Computed values

Compound; Case; Theory; Remark; Result
gaseous SiCl2Br; name: bromodichlorosilyl radical; G0W0@ωB97X-D3(BJ)//ωB97X-D3(BJ); not checked against measurements; "binding energy of occupied level 1, counted from the highest, with levels of like energy grouped 9.3 eV; binding energy of occupied level 2, counted from the highest, with levels of like energy grouped 11.4 eV; binding energy of occupied level 3, counted from the highest, with levels of like energy grouped 11.7 eV; binding energy of occupied level 4, counted from the highest, with levels of like energy grouped 12.3 eV; binding energy of occupied level 5, counted from the highest, with levels of like energy grouped 12.7 eV; binding energy of occupied level 6, counted from the highest, with levels of like energy grouped 13.3 eV"
gaseous pyrrole; -; G0W0@ωB97X-D3(BJ)//ωB97X-D3(BJ); -; "binding energy of occupied level 1, counted from the highest, with levels of like energy grouped 8.3 eV; binding energy of occupied level 2, counted from the highest, with levels of like energy grouped 9.2 eV; binding energy of occupied level 3, counted from the highest, with levels of like energy grouped 13.2 eV; binding energy of occupied level 4, counted from the highest, with levels of like energy grouped 13.7 eV; binding energy of occupied level 5, counted from the highest, with levels of like energy grouped 13.9 eV; binding energy of occupied level 6, counted from the highest, with levels of like energy grouped 14.8 eV"
gaseous W(C6H6)2; name: bis(benzene)tungsten; G0W0@ωB97X-D3(BJ)//ωB97X-D3(BJ); not checked against measurements; "binding energy of occupied level 1, counted from the highest, with levels of like energy grouped 4.9 eV; binding energy of occupied level 2, counted from the highest, with levels of like energy grouped 6.2 eV; binding energy of occupied level 3, counted from the highest, with levels of like energy grouped 9.7 eV; binding energy of occupied level 4, counted from the highest, with levels of like energy grouped 10.2 eV; binding energy of occupied level 5, counted from the highest, with levels of like energy grouped 11.9 eV; binding energy of occupied level 6, counted from the highest, with levels of like energy grouped 12.2 eV"
gaseous iPr; name: isopropyl radical; G0W0@ωB97X-D3(BJ)//ωB97X-D3(BJ); not checked against measurements; "binding energy of occupied level 1, counted from the highest, with levels of like energy grouped 7.9 eV; binding energy of occupied level 2, counted from the highest, with levels of like energy grouped 12.7 eV; binding energy of occupied level 3, counted from the highest, with levels of like energy grouped 12.8 eV; binding energy of occupied level 4, counted from the highest, with levels of like energy grouped 13.7 eV; binding energy of occupied level 5, counted from the highest, with levels of like energy grouped 14.0 eV; binding energy of occupied level 6, counted from the highest, with levels of like energy grouped 14.4 eV"
gaseous W(CO)5(PH3); name: pentacarbonyl(phosphine)tungsten; G0W0@ωB97X-D3(BJ)//ωB97X-D3(BJ); not checked against measurements; "binding energy of occupied level 1, counted from the highest, with levels of like energy grouped 7.8 eV; binding energy of occupied level 2, counted from the highest, with levels of like energy grouped 8.0 eV; binding energy of occupied level 3, counted from the highest, with levels of like energy grouped 11.8 eV; binding energy of occupied level 4, counted from the highest, with levels of like energy grouped 13.7 eV; binding energy of occupied level 5, counted from the highest, with levels of like energy grouped 14.6 eV; binding energy of occupied level 6, counted from the highest, with levels of like energy grouped 14.7 eV"
gaseous PdH(hfac); name: (hexafluoroacetylacetonato)hydridopalladium; G0W0@ωB97X-D3(BJ)//ωB97X-D3(BJ); not checked against measurements; "binding energy of occupied level 1, counted from the highest, with levels of like energy grouped 9.8 eV; binding energy of occupied level 2, counted from the highest, with levels of like energy grouped 10.2 eV; binding energy of occupied level 3, counted from the highest, with levels of like energy grouped 11.0 eV; binding energy of occupied level 4, counted from the highest, with levels of like energy grouped 11.2 eV; binding energy of occupied level 5, counted from the highest, with levels of like energy grouped 11.4 eV; binding energy of occupied level 6, counted from the highest, with levels of like energy grouped 12.8 eV"
gaseous HfEtCl2; name: dichloro(ethyl)hafnium; G0W0@ωB97X-D3(BJ)//ωB97X-D3(BJ); not checked against measurements; "binding energy of occupied level 1, counted from the highest, with levels of like energy grouped 7.5 eV; binding energy of occupied level 2, counted from the highest, with levels of like energy grouped 9.8 eV; binding energy of occupied level 3, counted from the highest, with levels of like energy grouped 12.0 eV; binding energy of occupied level 4, counted from the highest, with levels of like energy grouped 12.2 eV; binding energy of occupied level 5, counted from the highest, with levels of like energy grouped 12.7 eV; binding energy of occupied level 6, counted from the highest, with levels of like energy grouped 12.8 eV"
gaseous BHI; name: hydridoiodoboron; G0W0@ωB97X-D3(BJ)//ωB97X-D3(BJ); not checked against measurements; "binding energy of occupied level 1, counted from the highest, with levels of like energy grouped 8.5 eV; binding energy of occupied level 2, counted from the highest, with levels of like energy grouped 10.5 eV; binding energy of occupied level 3, counted from the highest, with levels of like energy grouped 10.9 eV; binding energy of occupied level 4, counted from the highest, with levels of like energy grouped 11.1 eV; binding energy of occupied level 5, counted from the highest, with levels of like energy grouped 12.8 eV; binding energy of occupied level 6, counted from the highest, with levels of like energy grouped 13.2 eV"
gaseous SiH3(NHtBu); name: (tert-butylamino)silane; G0W0@ωB97X-D3(BJ)//ωB97X-D3(BJ); -; "binding energy of occupied level 1, counted from the highest, with levels of like energy grouped 9.1 eV; binding energy of occupied level 2, counted from the highest, with levels of like energy grouped 11.8 eV; binding energy of occupied level 3, counted from the highest, with levels of like energy grouped 12.2 eV; binding energy of occupied level 4, counted from the highest, with levels of like energy grouped 12.5 eV; binding energy of occupied level 5, counted from the highest, with levels of like energy grouped 12.9 eV; binding energy of occupied level 6, counted from the highest, with levels of like energy grouped 13.3 eV"
gaseous CFCl2I; name: dichlorofluoroiodomethane; G0W0@ωB97X-D3(BJ)//ωB97X-D3(BJ); -; "binding energy of occupied level 1, counted from the highest, with levels of like energy grouped 10.4 eV; binding energy of occupied level 2, counted from the highest, with levels of like energy grouped 12.0 eV; binding energy of occupied level 3, counted from the highest, with levels of like energy grouped 12.6 eV; binding energy of occupied level 4, counted from the highest, with levels of like energy grouped 13.2 eV; binding energy of occupied level 5, counted from the highest, with levels of like energy grouped 14.4 eV; binding energy of occupied level 6, counted from the highest, with levels of like energy grouped 14.8 eV"
gaseous WF4Cl2; name: dichlorotetrafluorotungsten; G0W0@ωB97X-D3(BJ)//ωB97X-D3(BJ); not checked against measurements; "binding energy of occupied level 1, counted from the highest, with levels of like energy grouped 12.7 eV; binding energy of occupied level 2, counted from the highest, with levels of like energy grouped 12.8 eV; binding energy of occupied level 3, counted from the highest, with levels of like energy grouped 13.2 eV; binding energy of occupied level 4, counted from the highest, with levels of like energy grouped 15.2 eV; binding energy of occupied level 5, counted from the highest, with levels of like energy grouped 15.9 eV; binding energy of occupied level 6, counted from the highest, with levels of like energy grouped 16.0 eV"
gaseous MgCl(NHtBu); name: (tert-butylamido)chloromagnesium; G0W0@ωB97X-D3(BJ)//ωB97X-D3(BJ); -; binding energy of occupied level 1, counted from the highest, with levels of like energy grouped 8.3 eV
gaseous PH2Ph; name: phenylphosphine; G0W0@ωB97X-D3(BJ)//ωB97X-D3(BJ); -; "binding energy of occupied level 1, counted from the highest, with levels of like energy grouped 9.4 eV; binding energy of occupied level 2, counted from the highest, with levels of like energy grouped 9.7 eV; binding energy of occupied level 3, counted from the highest, with levels of like energy grouped 11.9 eV; binding energy of occupied level 4, counted from the highest, with levels of like energy grouped 12.4 eV; binding energy of occupied level 5, counted from the highest, with levels of like energy grouped 12.6 eV; binding energy of occupied level 6, counted from the highest, with levels of like energy grouped 13.8 eV"
gaseous SeCl(NEt2); name: chloro(diethylamido)selenium; G0W0@ωB97X-D3(BJ)//ωB97X-D3(BJ); -; "binding energy of occupied level 1, counted from the highest, with levels of like energy grouped 8.7 eV; binding energy of occupied level 2, counted from the highest, with levels of like energy grouped 9.5 eV; binding energy of occupied level 3, counted from the highest, with levels of like energy grouped 11.1 eV; binding energy of occupied level 4, counted from the highest, with levels of like energy grouped 11.8 eV; binding energy of occupied level 5, counted from the highest, with levels of like energy grouped 12.3 eV; binding energy of occupied level 6, counted from the highest, with levels of like energy grouped 12.7 eV"
gaseous WCl; name: tungsten monochloride; G0W0@ωB97X-D3(BJ)//ωB97X-D3(BJ); not checked against measurements; "binding energy of occupied level 1, counted from the highest, with levels of like energy grouped 8.2 eV; binding energy of occupied level 2, counted from the highest, with levels of like energy grouped 8.6 eV; binding energy of occupied level 3, counted from the highest, with levels of like energy grouped 9.0 eV; binding energy of occupied level 4, counted from the highest, with levels of like energy grouped 11.4 eV; binding energy of occupied level 5, counted from the highest, with levels of like energy grouped 11.9 eV; binding energy of occupied level 6, counted from the highest, with levels of like energy grouped 12.5 eV"
gaseous Si3H8; name: trisilane; G0W0@ωB97X-D3(BJ)//ωB97X-D3(BJ); -; "binding energy of occupied level 1, counted from the highest, with levels of like energy grouped 10.2 eV; binding energy of occupied level 2, counted from the highest, with levels of like energy grouped 11.1 eV; binding energy of occupied level 3, counted from the highest, with levels of like energy grouped 12.2 eV; binding energy of occupied level 4, counted from the highest, with levels of like energy grouped 12.6 eV; binding energy of occupied level 5, counted from the highest, with levels of like energy grouped 12.9 eV; binding energy of occupied level 6, counted from the highest, with levels of like energy grouped 13.2 eV"